{"formula": "Ge3CO8", "sg": "Cmmm", "xc": "DFT (PBEsol)", "mean electron mass [electron masses]": 0.24}